First-principles data

Crystal	System	Functional	Remark	Result
hydrogen interstitial (H_i) in amorphous Ga-Zn oxide with Ga:Zn = 1:2	sample #3, 156 atoms	DD-PBE0 + transition-state theory with r²SCAN prefactors	a learned potential made the glass; the activation energy is too high, to judge by measurements	log10 of the defect diffusion coefficient in cm²/s at 100 °C, with the Fermi level at the CBM and trapping at charge -1 -20.6; log10 of the defect diffusion coefficient in cm²/s at 200 °C, with the Fermi level at the CBM and trapping at charge -1 -16.2; log10 of the defect diffusion coefficient in cm²/s at 300 °C, with the Fermi level at the CBM and trapping at charge -1 -13.4; log10 of the defect diffusion coefficient in cm²/s at 400 °C, with the Fermi level at the CBM and trapping at charge -1 -11.5
low-density amorphous InGaZnO<sub>4</sub> (5.24 g/cm³) with an O vacancy	average of all samples	HSE06 (relaxed in HSE06) + transition-state theory with r²SCAN prefactors	a learned potential made the glass; not checked against measurements	log10 of the defect diffusion coefficient in cm²/s at 100 °C, with the Fermi level at the CBM and trapping at charge 0 -25.9; log10 of the defect diffusion coefficient in cm²/s at 200 °C, with the Fermi level at the CBM and trapping at charge 0 -20.6; log10 of the defect diffusion coefficient in cm²/s at 300 °C, with the Fermi level at the CBM and trapping at charge 0 -17.1; log10 of the defect diffusion coefficient in cm²/s at 400 °C, with the Fermi level at the CBM and trapping at charge 0 -14.7
oxygen vacancy in amorphous indium–gallium–zinc oxide (In:Ga:Zn atomic ratio 1:4:1)	average of all samples	DD-PBE0 + transition-state theory with r²SCAN prefactors	a learned potential made the glass; not checked against measurements	log10 of the defect diffusivity in cm²/s, charge +2, 100 °C -22.7; log10 of the defect diffusivity in cm²/s, charge +2, 200 °C -18.2; log10 of the defect diffusivity in cm²/s, charge +2, 300 °C -15.3; log10 of the defect diffusivity in cm²/s, charge +2, 400 °C -13.3
oxygen vacancy in amorphous indium–gallium–zinc oxide (In:Ga:Zn atomic ratio 1:3:2)	sample #6, 168 atoms	DD-PBE0 + transition-state theory with r²SCAN prefactors	a learned potential made the glass; not checked against measurements	log10 of the defect diffusion coefficient in cm²/s at 100 °C, with the Fermi level at the CBM and trapping at charge 0 -41.5; log10 of the defect diffusion coefficient in cm²/s at 200 °C, with the Fermi level at the CBM and trapping at charge 0 -33.2; log10 of the defect diffusion coefficient in cm²/s at 300 °C, with the Fermi level at the CBM and trapping at charge 0 -27.8; log10 of the defect diffusion coefficient in cm²/s at 400 °C, with the Fermi level at the CBM and trapping at charge 0 -23.9
H interstitial in amorphous In-Ga-Zn-O (In:Ga:Zn = 3:1:2)	sample #2, 168 atoms	r²SCAN + transition-state theory	a learned potential made the glass; the activation energy is too high, to judge by measurements	log10 of the defect diffusivity in cm²/s, charge +1, 100 °C -23.2; log10 of the defect diffusivity in cm²/s, charge +1, 200 °C -18.6; log10 of the defect diffusivity in cm²/s, charge +1, 300 °C -15.5; log10 of the defect diffusivity in cm²/s, charge +1, 400 °C -13.4
oxygen vacancy in amorphous indium–gallium–zinc oxide (In:Ga:Zn atomic ratio 2:1:2)	sample #3, 161 atoms	HISS + transition-state theory with r²SCAN prefactors	a learned potential made the glass; not checked against measurements	log10 of the defect diffusion coefficient in cm²/s at 100 °C, with the Fermi level at the CBM and trapping at charge 0 -22.6; log10 of the defect diffusion coefficient in cm²/s at 200 °C, with the Fermi level at the CBM and trapping at charge 0 -18.1; log10 of the defect diffusion coefficient in cm²/s at 300 °C, with the Fermi level at the CBM and trapping at charge 0 -15.1; log10 of the defect diffusion coefficient in cm²/s at 400 °C, with the Fermi level at the CBM and trapping at charge 0 -13.0
an O vacancy in amorphous In-Ga-Zn oxide (In:Ga:Zn = 1:1:2)	162-atom sample no. 1	r²SCAN + transition-state theory	a learned potential made the glass; not checked against measurements; corrected for the glass's own relaxation	log10 of the defect diffusivity in cm²/s, charge +2, 100 °C -19.2; log10 of the defect diffusivity in cm²/s, charge +2, 200 °C -15.7; log10 of the defect diffusivity in cm²/s, charge +2, 300 °C -13.4; log10 of the defect diffusivity in cm²/s, charge +2, 400 °C -11.9
H interstitial in amorphous In-Ga-Zn-O (In:Ga:Zn = 2:1:1)	average of all samples	DD-PBE0 + transition-state theory with r²SCAN prefactors	a learned potential made the glass; the activation energy is too high, to judge by measurements	log10 of the defect diffusivity in cm²/s, charge +1, 100 °C -18.8; log10 of the defect diffusivity in cm²/s, charge +1, 200 °C -15.1; log10 of the defect diffusivity in cm²/s, charge +1, 300 °C -12.7; log10 of the defect diffusivity in cm²/s, charge +1, 400 °C -11.0
an O vacancy in amorphous In-Ga-Zn oxide (In:Ga:Zn = 1:2:1)	171-atom sample no. 2	HSE06 (relaxed in HSE06) + transition-state theory with r²SCAN prefactors	a learned potential made the glass; not checked against measurements; corrected for the glass's own relaxation	log10 of the defect diffusion coefficient in cm²/s at 100 °C, with the Fermi level at the CBM and trapping at charge 0 -18.7; log10 of the defect diffusion coefficient in cm²/s at 200 °C, with the Fermi level at the CBM and trapping at charge 0 -15.3; log10 of the defect diffusion coefficient in cm²/s at 300 °C, with the Fermi level at the CBM and trapping at charge 0 -13.1; log10 of the defect diffusion coefficient in cm²/s at 400 °C, with the Fermi level at the CBM and trapping at charge 0 -11.6
hydrogen interstitial (H_i) in amorphous In-Ga oxide with In:Ga = 1:2	sample #2, 180 atoms	HSE06 (relaxed in HSE06) + transition-state theory with r²SCAN prefactors	a learned potential made the glass; the activation energy is too high, to judge by measurements	log10 of the defect diffusivity in cm²/s, charge +1, 100 °C -18.4; log10 of the defect diffusivity in cm²/s, charge +1, 200 °C -14.8; log10 of the defect diffusivity in cm²/s, charge +1, 300 °C -12.4; log10 of the defect diffusivity in cm²/s, charge +1, 400 °C -10.8
H interstitial in amorphous In-Ga-Zn-O (In:Ga:Zn = 10:1:1)	sample #1, 177 atoms	HSE06 + transition-state theory with r²SCAN prefactors	a learned potential made the glass; the activation energy is too high, to judge by measurements	log10 of the defect diffusivity in cm²/s, charge +1, 100 °C -23.6; log10 of the defect diffusivity in cm²/s, charge +1, 200 °C -18.7; log10 of the defect diffusivity in cm²/s, charge +1, 300 °C -15.6; log10 of the defect diffusivity in cm²/s, charge +1, 400 °C -13.3
an O vacancy in amorphous Ga-Zn oxide (Ga:Zn = 1:1)	mean over samples	r²SCAN + transition-state theory	a learned potential made the glass; not checked against measurements	log10 of the defect diffusivity in cm²/s, charge +2, 100 °C -24.0; log10 of the defect diffusivity in cm²/s, charge +2, 200 °C -19.2; log10 of the defect diffusivity in cm²/s, charge +2, 300 °C -16.1; log10 of the defect diffusivity in cm²/s, charge +2, 400 °C -13.9
hydrogen interstitial (H_i) in amorphous In-Zn oxide with In:Zn = 2:1	average of all samples	HISS + transition-state theory with r²SCAN prefactors	a learned potential made the glass; the activation energy is too high, to judge by measurements	log10 of the defect diffusivity in cm²/s, charge +1, 100 °C -19.9; log10 of the defect diffusivity in cm²/s, charge +1, 200 °C -16.0; log10 of the defect diffusivity in cm²/s, charge +1, 300 °C -13.4; log10 of the defect diffusivity in cm²/s, charge +1, 400 °C -11.6
V_O defect in amorphous In-Ga oxide, In/Ga = 3/1	sample #1, 180 atoms	DD-PBE0 + transition-state theory with r²SCAN prefactors	a learned potential made the glass; not checked against measurements	log10 of the defect diffusivity in cm²/s, charge +2, 100 °C -20.0; log10 of the defect diffusivity in cm²/s, charge +2, 200 °C -16.3; log10 of the defect diffusivity in cm²/s, charge +2, 300 °C -13.8; log10 of the defect diffusivity in cm²/s, charge +2, 400 °C -12.0
an O vacancy in amorphous Ga2O3	mean over samples	HISS + transition-state theory with r²SCAN prefactors	a learned potential made the glass; not checked against measurements	log10 of the defect diffusivity in cm²/s, charge +2, 100 °C -27.6; log10 of the defect diffusivity in cm²/s, charge +2, 200 °C -22.0; log10 of the defect diffusivity in cm²/s, charge +2, 300 °C -18.3; log10 of the defect diffusivity in cm²/s, charge +2, 400 °C -15.7
an O vacancy in amorphous Ga-Zn oxide (Ga:Zn = 5:1)	174-atom sample no. 1	DD-PBE0 + transition-state theory with r²SCAN prefactors	a learned potential made the glass; not checked against measurements; corrected for the glass's own relaxation; a lower path may be missing	log10 of the defect diffusion coefficient in cm²/s at 100 °C, with the Fermi level at the CBM and trapping at charge 0 -48.6; log10 of the defect diffusion coefficient in cm²/s at 200 °C, with the Fermi level at the CBM and trapping at charge 0 -38.7; log10 of the defect diffusion coefficient in cm²/s at 300 °C, with the Fermi level at the CBM and trapping at charge 0 -32.2; log10 of the defect diffusion coefficient in cm²/s at 400 °C, with the Fermi level at the CBM and trapping at charge 0 -27.7
H interstitial in amorphous In-Ga-Zn-O (In:Ga:Zn = 3:2:1)	sample #8, 174 atoms	HSE06 + transition-state theory with r²SCAN prefactors	a learned potential made the glass; the activation energy is too high, to judge by measurements	log10 of the defect diffusivity in cm²/s, charge +1, 100 °C -15.7; log10 of the defect diffusivity in cm²/s, charge +1, 200 °C -12.7; log10 of the defect diffusivity in cm²/s, charge +1, 300 °C -10.9; log10 of the defect diffusivity in cm²/s, charge +1, 400 °C -9.6
H interstitial in amorphous In-Ga-Zn-O (In:Ga:Zn = 1:1:4)	sample #6, 156 atoms	HISS + transition-state theory with r²SCAN prefactors	a learned potential made the glass; the activation energy is too high, to judge by measurements	log10 of the defect diffusivity in cm²/s, charge +1, 100 °C -19.1; log10 of the defect diffusivity in cm²/s, charge +1, 200 °C -15.3; log10 of the defect diffusivity in cm²/s, charge +1, 300 °C -12.8; log10 of the defect diffusivity in cm²/s, charge +1, 400 °C -11.0
hydrogen interstitial (H_i) in amorphous Ga-Zn oxide with Ga:Zn = 2:1	sample #5, 168 atoms	HSE06 + transition-state theory with r²SCAN prefactors	a learned potential made the glass; the activation energy is too high, to judge by measurements	log10 of the defect diffusion coefficient in cm²/s at 100 °C, with the Fermi level at the CBM and trapping at charge -1 -25.1; log10 of the defect diffusion coefficient in cm²/s at 200 °C, with the Fermi level at the CBM and trapping at charge -1 -20.0; log10 of the defect diffusion coefficient in cm²/s at 300 °C, with the Fermi level at the CBM and trapping at charge -1 -16.7; log10 of the defect diffusion coefficient in cm²/s at 400 °C, with the Fermi level at the CBM and trapping at charge -1 -14.4
oxygen vacancy in amorphous indium–gallium–zinc oxide (In:Ga:Zn atomic ratio 3:1:1)	average of all samples	HSE06 + transition-state theory with r²SCAN prefactors	a learned potential made the glass; not checked against measurements	log10 of the defect diffusion coefficient in cm²/s at 100 °C, with the Fermi level at the CBM and trapping at charge 0 -19.3; log10 of the defect diffusion coefficient in cm²/s at 200 °C, with the Fermi level at the CBM and trapping at charge 0 -15.5; log10 of the defect diffusion coefficient in cm²/s at 300 °C, with the Fermi level at the CBM and trapping at charge 0 -13.0; log10 of the defect diffusion coefficient in cm²/s at 400 °C, with the Fermi level at the CBM and trapping at charge 0 -11.3
an O vacancy in amorphous In-Zn oxide (In:Zn = 1:2)	156-atom sample no. 7	r²SCAN + transition-state theory	a learned potential made the glass; not checked against measurements	log10 of the defect diffusivity in cm²/s, charge +2, 100 °C -14.5; log10 of the defect diffusivity in cm²/s, charge +2, 200 °C -11.7; log10 of the defect diffusivity in cm²/s, charge +2, 300 °C -10.0; log10 of the defect diffusivity in cm²/s, charge +2, 400 °C -8.8
an O vacancy in amorphous In-Ga-Zn oxide (In:Ga:Zn = 1:3:6)	154-atom sample no. 3	HSE06 + transition-state theory with r²SCAN prefactors	a learned potential made the glass; not checked against measurements	log10 of the defect diffusion coefficient in cm²/s at 100 °C, with the Fermi level at the CBM and trapping at charge 0 -24.1; log10 of the defect diffusion coefficient in cm²/s at 200 °C, with the Fermi level at the CBM and trapping at charge 0 -18.9; log10 of the defect diffusion coefficient in cm²/s at 300 °C, with the Fermi level at the CBM and trapping at charge 0 -15.4; log10 of the defect diffusion coefficient in cm²/s at 400 °C, with the Fermi level at the CBM and trapping at charge 0 -13.0
hydrogen interstitial (H_i) in amorphous In-Zn oxide with In:Zn = 1:1	sample #5, 162 atoms	HSE06 (relaxed in HSE06) + transition-state theory with r²SCAN prefactors	a learned potential made the glass; the activation energy is too high, to judge by measurements	log10 of the defect diffusivity in cm²/s, charge +1, 100 °C -18.9; log10 of the defect diffusivity in cm²/s, charge +1, 200 °C -15.0; log10 of the defect diffusivity in cm²/s, charge +1, 300 °C -12.5; log10 of the defect diffusivity in cm²/s, charge +1, 400 °C -10.8
interstitial H in amorphous In-Ga-Zn oxide (In:Ga:Zn = 2:3:1)	174-atom sample no. 7	HSE06 + transition-state theory with r²SCAN prefactors	a learned potential made the glass; the activation energy is too high, to judge by measurements	log10 of the defect diffusivity in cm²/s, charge +1, 100 °C -19.2; log10 of the defect diffusivity in cm²/s, charge +1, 200 °C -15.4; log10 of the defect diffusivity in cm²/s, charge +1, 300 °C -13.0; log10 of the defect diffusivity in cm²/s, charge +1, 400 °C -11.3